First-principles data

We ran DFT-PBEsol on Ca<sub>3</sub>SnO in Pm-3m (at the lattice parameters of Sr<sub>3</sub>SnO) and found that its polycrystalline shear modulus in the Voigt-Reuss-Hill approximation is 29.32 GPa, its Hill-averaged Young's modulus is 62.08 GPa, its elastic modulus C<sub>11</sub> is 50.97 GPa, its elastic modulus C<sub>12</sub> is 9.69 GPa and its elastic modulus C<sub>44</sub> is 37.09 GPa.
When InGaAs2 in P3m1 is calculated with PBE+D4, the average volume per atom is 25.9 Å3/atom.
We ran DFT (LDA) on barium monoferrite (BaFe<sub>2</sub>S<sub>4</sub>) (uniaxially strained by +1% along [100]) and found that its largest local magnetic moment (spin contribution) is 2.544 μB.
When PbCdSeTe in R3m (under uniaxial strain of +1.6% in the [0001] direction, other dimensions fixed) is calculated with DFT (r2SCAN), the lowest Γ-point phonon frequency excluding acoustic modes (imaginary reported as negative) is 34.98 1/cm.